First-principles data

N_O-H complex near the a-HfO₂/a-In₂O₃ interface, at a depth of 5.5 Å in amorphous In₂O₃ from interface 1
functional: HISS
remark: one site in one model; one charge is only metastable; the passivant doesn't stay bonded at the defect; a nearby site is lower; a lower state of another sort isn't counted; includes a wider rearrangement of the stack; an unsure charge correction; the same calculation in HSE06 missed its lab check
+6/+5 trap level above the valence band edge of amorphous In₂O₃: 4.30 eV